Q: What does PET-OMat-S (machine-learned potential) give for tetragonal B7NSb6 in I-4m2, no. 119?
A: The cell volume per atom is 16.5 Å^3/atom.

Q: What does rigid-ion Morse (force field) give for monoclinic lithium chromium oxide in C2/m, no. 12 (+0.75% biaxial strain in the (001) plane) (remark: doubtful: it relaxed to a cell whose proportions differ from the given one's by over 8%)?
A: The total energy per atom referenced to zero strain is 1.238 meV per atom and the average in-plane stress (σxx + σyy)/2 (tensile > 0) is 2.977 GPa.

Q: What does AM05 give for tetragonal Ni2AuIn in P4/mmm, no. 123?
A: The formation enthalpy is -0.15 eV/atom.

Task: estimate the LDA result for cubic TaRuCoGa in F-43m, no. 216 (+2% biaxial strain in the (111) plane).
Answer: M_orb for the most magnetic atomic species 0.032 Bohr magnetons, total energy per atom referenced to zero strain 13.44 meV per atom and average in-plane stress (σxx + σyy)/2 (tensile > 0) 7.961 GPa

Task: estimate the GW (G0W0 from r²SCAN) result for cubic perovskite potassium cadmium fluoride (on the lattice of RbCdF3).
Answer: calculated electronic band gap 6.41 eV

Q: What does AM05 give for CuMn2O4 in Fd-3m (spins up-up-down-down)?
A: The net spin moment is 0.00 Bohr magnetons per atom.

Task: estimate the r2SCAN result for tetragonal ordered Mg0.2Cd0.4Hg0.4Se in I-4m2, no. 119.
Answer: cell volume per atom 28.6 Å^3/atom

Task: estimate the PBEsol result for tetragonal Pd6TlSb in P4/mmm, no. 123.
Answer: formation enthalpy -0.35 eV/atom

Task: estimate the optPBE-vdW result for CuLaPd in P-62m.
Answer: electronic DOS in a window of about ±0.2 eV centered on the Fermi energy 0.554 states/eV per atom

Task: estimate the r2SCAN result for tetragonal ordered SrMg0.25Zn0.75 in I4_1/amd, no. 141.
Answer: electronic DOS in a window of about ±0.4 eV centered on the Fermi energy 0.744 states/eV per atom and total-energy difference E − E(ordered P4/mmm) -3.030 meV per atom

Task: estimate the PBEsol result for tetragonal CdMnSi in P4/nmm, no. 129.
Answer: cell volume per atom 15.3 Å^3/atom

Task: estimate the PBEsol result for cubic ordered Sn0.5Si2.5N4 in F-43m, no. 216.
Answer: elastic stiffness coefficient c44 256.3 GPa, Poisson's ratio from the Hill-averaged bulk and shear moduli 0.227, HV (empirical estimate) 27.79 GPa, longitudinal sound velocity vl (polycrystalline) 10.36 km s⁻¹, polycrystalline shear wave velocity 6.160 km s⁻¹ and θD from elastic constants 973.4 K

Task: estimate the OFR2 result for tetragonal bismuth oxyselenide in I4/mmm, no. 139.
Answer: calculated electronic band gap 0.56 eV

Task: estimate the HSE06+D3 result for hexagonal nitrogen in P6_3/mmc, no. 194 (remark: doubtful).
Answer: harmonic mean of the directional hole effective masses 3.273 m₀

Q: What does AM05 give for cubic NiSeTe in P2_13, no. 198 (at 2.5 GPa)?
A: The calculated electronic band gap is 0.00 eV.

Task: estimate the PET-OMAD-S (machine-learned potential) result for Ba2Ag4Sn3As in P-4m2.
Answer: cell volume per atom 25.1 Å^3/atom

Q: What does MACE-MPA-0 (machine-learned potential) give for tetragonal CsBe4As3 in P4/mmm, no. 123?
A: The shear modulus (VRH average) is 24.87 GPa, the E_Hill is 62.16 GPa, the elastic stiffness coefficient c11 is 108.9 GPa, the elastic stiffness coefficient c12 is 13.88 GPa, the elastic stiffness coefficient c13 is 26.41 GPa and the elastic stiffness coefficient c33 is 45.53 GPa.

Task: estimate the SOGGA result for monoclinic PdPt6 in C2/m, no. 12.
Answer: calculated electronic band gap 0.00 eV

Task: estimate the TM result for orthorhombic Al3N2As in Cmc2_1, no. 36 (+2.25% biaxial strain in the (001) plane).
Answer: CBM effective mass 0.33 m₀

Task: estimate the vdW-DF-cx result for delafossite copper indium oxide (+3.38% shear strain between [0001] and [11-20]).
Answer: CBM effective mass 0.49 m₀

Q: What does PET-OMat-S (machine-learned potential) give for tetragonal Ti4RuAu in P4/mmm, no. 123?
A: The cell volume per atom is 16.3 Å^3/atom.

Task: estimate the PBEsol result for tetragonal ordered In0.8Ga0.2P in I-4, no. 82.
Answer: polycrystalline shear wave velocity 2.752 km s⁻¹ and θD from elastic constants 315.6 K

Q: What does r2SCAN give for NbV8Mo in C2/m?
A: The electronic DOS in a window of about ±0.2 eV centered on the Fermi energy is 1.346 states/eV per atom.

Task: estimate the r2SCAN result for orthorhombic LuFeSi in Cmcm, no. 63 (remark: doubtful: it relaxed to a cell whose proportions differ from the given one's by over 8%; without LO-TO splitting).
Answer: highest-frequency Γ mode without LO–TO splitting 360 1/cm